{"compound": "clean (100) surface of TiN", "system": "reaction MoCl5 → MoCl4* + Cl* at a full inhibitor layer of hexanethiol (bound by HexSH → C6H13S* + ½ H2; 5.6 per nm²), in-plane cell area 1.78 nm², pressure of the gas 10 Pa", "method": "transition-state theory on r2SCAN+rVV10", "remark": "not checked against measurements; from a constrained structure, not a true saddle; other bonds change too; the adsorbed precursor is ionized, so this holds only at about one per cell; the inhibitors move aside, over an unknown barrier; the product can fall back, so it assumes a further step that takes 1 s; the top may be a constrained point on the way into the layer; with estimated vibrations", "log10 of the net rate per site in s⁻¹, ignoring competing reactions (250 °C)": -21.7, "log10 of the net rate per site in s⁻¹, ignoring competing reactions (400 °C)": -17.1, "log10 of the net rate per site in s⁻¹, ignoring competing reactions (550 °C)": -15.1}
{"compound": "one aluminum atom on an unsupported 1H-MoS2 monolayer with a pair of sulfur vacancies stacked directly above one another in the two faces", "method": "r2SCAN+rVV10", "remark": "this method missed its lab check", "binding energy (at its deepest site, against the free atom, positive if bound) [eV]": 2.60, "energy relative to the free atom (at the transition state for passing through) [eV]": -0.10, "energy relative to bulk Al (at its deepest site) [eV]": 1.14, "energy relative to bulk Al (at the transition state for passing through) [eV]": 3.63, "energy relative to an adatom on the pristine sheet (at its deepest site) [eV]": -1.02, "energy relative to an adatom on the pristine sheet (at the transition state for passing through) [eV]": 1.47}
{"compound": "monoclinic HfO2", "space_group": "P21/c", "system": "C on O's site next to Lu on Hf's site, charge +3, at a 3-fold site of O, C1 symmetry, local vibrational mode: the 2nd highest of 3, an asymmetric O-C-O stretch", "method": "HSE06 at r2SCAN's lattice", "remark": "its lab check passed, but had no case like this; the structure may be metastable in r2SCAN", "harmonic wavenumber [cm-1]": 1239}
{"compound": "Co/Si-terminated CoSi(100) with one Si atom in the outermost plane replaced by Mg", "method": "RPBE on rescaled rev-vdW-DF2 geometries", "remark": "the same calculation in rev-vdW-DF2 missed its lab check on pure metals", "segregation energy (from the like site 4.4 Å deep, negative if this site is favored) [eV]": -0.55}
{"compound": "tetragonal (P4mm) BaTiO3(001) sandwiched between short-circuited Pd(001) electrodes", "system": "16 cation planes thick, ending in TiO2 below and BaO above, fcc Pd strained to fit the film, abrupt single-domain model, polarized toward the top interface, planes counted from the interface that the polarization points away from", "method": "r2SCAN+rVV10", "remark": "not checked against measurements", "mean cation Bader charge in cation plane 1 [e]": 2.19, "mean cation Bader charge in cation plane 2 [e]": 1.57, "mean cation Bader charge in cation plane 3 [e]": 2.28, "mean cation Bader charge in cation plane 4 [e]": 1.56, "mean cation Bader charge in cation plane 5 [e]": 2.29, "mean cation Bader charge in cation plane 6 [e]": 1.56}
{"compound": "hydroxyl-terminated hexagonal La2O3(0001) with a surface OH density of 10.0 nm⁻²", "system": "C atom (in C2H5S; bonded to 2 H, C and S) of reacted EtSH (split into C2H5S (on La) and H (on O)), coverage = 0.83/nm2", "method": "r2SCAN ΔSCF on r2SCAN+rVV10 geometries", "remark": "not checked against measurements; one of several forms of this termination; the surface is metastable, as it has a lower form; other products may be lower", "initial-state part of the C 1s shift (relative to C bonded to 2 H, C and S in gaseous EtSH) [eV]": -1.15}
{"compound": "the reaction PH2* → PH* + H* on Mo(110)", "method": "RPBE//rev-vdW-DF2", "remark": "not checked against measurements", "reaction energy (each species adsorbed separately) [eV]": -1.04}
{"compound": "gaseous MnBr", "system": "name: manganese monobromide", "method": "binary-encounter-Bethe (BEB) theory on Hartree-Fock orbitals with an ωB97M-V threshold", "remark": "not checked against measurements; Hartree-Fock's electronic state may differ from DFT's", "total electron-impact ionization cross section at 50 eV [Å²]": 8.13, "total electron-impact ionization cross section at 70 eV [Å²]": 8.07, "total electron-impact ionization cross section at 100 eV [Å²]": 7.53, "total electron-impact ionization cross section at 200 eV [Å²]": 5.78, "total electron-impact ionization cross section at 500 eV [Å²]": 3.40, "total electron-impact ionization cross section at 1000 eV [Å²]": 2.08}
{"compound": "amorphous phase of In-Ga-Zn-O with 2:1:1 cation stoichiometry", "system": "O atom (bonded to 3 In; 3.40 Å from the defect) at interstitial H (charge -1; as a hydroxyl; nearest metals Ga at 2.5 Å, Ga at 2.6 Å, In at 2.7 Å, In at 2.7 Å and In at 2.8 Å)", "method": "LAK on r2SCAN geometries", "remark": "such values missed their lab check; a learned potential made the glass; metals trap two of the electrons, and in HSE06 such forms are almost never as stable as charge +1; includes a lasting rearrangement of the glass; the sign means little, as η is near 1", "quadrupole coupling C_Q of ¹⁷O [MHz]": -2.98}
{"compound": "gas-phase addition pathway from MoO2F2 + SiH4 to MoO(SiH3)(OH)F2", "method": "transition-state theory with Eckart tunneling on CCSD(T)//ωB97X-D3(BJ)", "remark": "not checked against measurements; may be far slower at low pressure; its basis overbinds saddles with such heavy atoms, so the barrier is probably too low", "log10 of the rate constant in cm³ molecule⁻¹ s⁻¹ (100 °C, high-pressure limit)": -35.8, "log10 of the rate constant in cm³ molecule⁻¹ s⁻¹ (200 °C, high-pressure limit)": -31.1, "log10 of the rate constant in cm³ molecule⁻¹ s⁻¹ (300 °C, high-pressure limit)": -27.9, "log10 of the rate constant in cm³ molecule⁻¹ s⁻¹ (400 °C, high-pressure limit)": -25.6}
{"compound": "(2×1)-reconstructed Si(100) surface with one Si–OH and one Si–H per dimer, all Si–OH on the same side of the row", "system": "Mo atom (in MoO2; bonded to 2 O, and to 2 O of the surface) of the adsorbed product of the step O-H* + O-MoO2Cl* → (O)2MoO2* + HCl (earlier: MoO2Cl2 binds at O-H and loses Cl as HCl), coverage = 0.85/nm2", "method": "HSE06 ΔSCF on r2SCAN+rVV10 geometries", "remark": "its lab check passed, but had no case like this; its calibration, in a metal, may not carry over; the product may have lower forms; less sure, as electrons probably drifted into a level that the hole pulls down; functionals disagree widely; less sure for a transition metal in a compound", "core-level Mo 3d5/2 binding energy (from the vacuum level of the adsorbate-free surface, calibrated to one measured line) [eV]": 236.95}
{"compound": "substitutional Cl at the O site in low-density amorphous InGaZnO4 (ρ = 5.53 g/cm³)", "system": "on O site, pre-defect bond distances 1.87 Å to Ga and 2.11/2.24/2.42 Å to In, EC − EF = 0, w.r.t. ½Cl2 and ½O2", "method": "DFT-r2SCAN", "remark": "a learned potential made the glass; not checked against measurements; one site in one model", "formation energy (charge -1) [eV]": 3.66}
{"compound": "alpha-Ti", "space_group": "No. 194", "system": "O diffusing interstitially, path: the lowest for long-range travel", "method": "RPBE", "migration barrier [eV]": 1.92}
{"compound": "atomic N adsorbed on Ru(0001), with a quarter layer of O in hcp hollows (2×2)", "system": "adsorbate loading of 0.99 per nm²", "method": "vdW-DF2", "remark": "not checked against measurements", "adsorption energy (negative if bound) [eV]": -5.07, "adsorption energy (against half a free N2 molecule) [eV]": 0.05}
{"compound": "the reaction Mo((CH3)3CNH2)((CH3)3CN)(NH2)* → Mo((CH3)3CN)(NH2)* + (CH3)3CNH2* on Mo/N-terminated β-Mo2N(001)", "method": "harmonic transition-state theory on optB88-vdW//rev-vdW-DF2", "remark": "the same calculation in rev-vdW-DF2 missed its lab check on barriers; the program warned about an electronic state; the saddle is mainly another motion than the bond's breaking", "log10 of the backward rate constant in s⁻¹ (300 °C, per site at unit coverages)": 4.8}
{"compound": "zinc-blende GaAs", "space_group": "F-43m", "system": "Cd on Ga's site", "method": "DD-RSH-CAM", "distance from the Cd atom to its nearest neighbour, As (charge 0) [Å]": 2.55, "displacement of the Cd atom from the lattice site (charge 0) [Å]": 0.02, "distance from the Cd atom to its nearest neighbour, As (charge -1) [Å]": 2.54, "displacement of the Cd atom from the lattice site (charge -1) [Å]": 0.03}
{"compound": "second transition state of F⁻ attack on the GaN model cluster Ga(OH)2(H2O)-NHGa(OH)2(H2O) in aqueous solution (Ga–N cleavage pathway)", "system": "3 further explicit waters, etchant at 1 mol/L, a path on which the metal first binds the new group; at this point: Ga-N breaks", "method": "B3LYP-D4/C-PCM", "Ga-N distance (bond to the leaving group) [Å]": 3.015, "magnitude of the imaginary frequency [cm-1]": 101}
{"compound": "Ag single atom + V_S(top) + V_S(bottom), nearest pair, in free-standing 1T-HfS2 monolayer", "system": "transition-state structure for through-plane migration across the sheet", "method": "r2SCAN+rVV10", "distance from the sheet's mid-plane [Å]": 0.06, "Bader charge of Ag [e]": -0.50, "shortest Ag-Hf distance [Å]": 2.57, "shortest Ag-S distance [Å]": 2.63, "deformation energy of the sheet [eV]": 0.65}
{"compound": "oxidative attack of H2O2 together with HF on the Si–Si bond of the silicon model cluster Si(OH)3-SiH3 in water", "system": "3 further explicit waters, etchant at 1 mol/L, its parts already together, an alternative to the lowest path found, multistep oxidation", "method": "LC-ωPBE-D3(BJ)/SMD//B3LYP-D4", "remark": "this method missed its lab check", "Gibbs energy barrier at 25 °C (largest rise from the reactants or any minimum reached first) [kJ/mol]": 125.8}
{"compound": "interstitial H near the interface of amorphous Al2O3 on amorphous InGa3Zn2O8", "system": "3.0 Å into the amorphous InGa3Zn2O8 from interface 2, bonded to 1 O at charge +1, bonded to 1 Ga + 1 In at charge -1, Fermi level at the VBM of amorphous InGa3Zn2O8, against H2 molecules", "method": "DFT-r2SCAN", "remark": "one site in one model; its depth differs with its charge; not checked against measurements", "formation energy (charge +1) [eV]": -2.18}
{"compound": "amorphous In-Ga-Zn oxide (In:Ga:Zn = 4:2:3)", "system": "O atom (neighbours Ga at 1.82 Å (which has 4 O), Ga at 1.85 Å (4 O), In at 2.07 Å (5 O); 2.33 Å from the defect) at an O vacancy (charge +2; the missing O was bonded to 2 In, 1 Ga and 1 Zn; nearest metals Ga at 2.0 Å, In at 2.1 Å, In at 2.5 Å, Zn at 2.6 Å and Zn at 3.2 Å), 1 eV broadening, energy scale calibrated to ZnO's measured peak", "method": "r2SCAN with half a core hole", "remark": "not checked against measurements; a learned potential made the glass", "peak cross-section of the O K-edge absorption (the only peak) [Mb]": 1.16}
{"compound": "H_ad on Cp/Rh(111) with a Cp surface density of 1.3 nm⁻²", "system": "cell cross-section 1.57 nm^2", "method": "RPBE//rev-vdW-DF2", "remark": "the same calculation in rev-vdW-DF2 missed its lab check on clean surfaces; the clean surface's cell may differ in width", "change in adsorption energy from the clean surface (positive if weaker) [eV]": 0.00}
{"compound": "H3O⁺-assisted aqueous reaction of HF with the low-k SiOCH model cluster Si(OSiH3)3-CH3 that breaks the Si–C bond", "system": "with 3 extra water molecules treated explicitly, 1 mol L⁻¹ preassembled etchant, via an associative pathway", "method": "ωB97M-V/SMD//B3LYP-D4", "remark": "this method missed its lab check", "Gibbs energy of the reactant complex relative to the separated reactants (25 °C) [kJ/mol]": 35.8, "Gibbs energy of the first transition state relative to the separated reactants (Si-F forms and H transfer, 25 °C) [kJ/mol]": 89.6, "Gibbs energy of the intermediate relative to the separated reactants (adduct, 25 °C) [kJ/mol]": 79.9, "Gibbs energy of the second transition state relative to the separated reactants (Si-C breaks and H transfer, 25 °C) [kJ/mol]": 174.1, "Gibbs energy of the product complex relative to the separated reactants (25 °C) [kJ/mol]": -76.2}
{"compound": "V_Si near SiO2/4H-SiC on the polar (0001) and (000-1) faces", "system": "SiC side of interface 2 between C-face 4H-SiC(000-1) and SiO2, depth 3.8 Å, site with bonds to 4 C", "method": "DFT-HSE06", "remark": "one site in one model; a metastable level; the defect moves or rebonds away from this site; this method missed its lab check", "transition level above valence band of 4H-SiC (+1/-1) [eV]": 2.06}